Computed values

r2SCAN+rVV10 run on single Cs atom on freestanding monolayer 1H-MoS2 with a top-and-bottom S pair both substituted by O, relaxed adsorption geometry (remark: the spin state depends on the k-mesh) finished: local magnetic moment on the Cs atom from Hirshfeld partitioning = 0.00 Bohr magnetons, total magnetic moment = 1 Bohr magnetons